First-principles data

compound  space group  functional  atomic volume [Å³ per atom]
monoclinic La4AgTe12  Cm  r2SCAN+rVV10  32.3
rhombohedral NaLiSiB3  R-3m  r2SCAN  13.9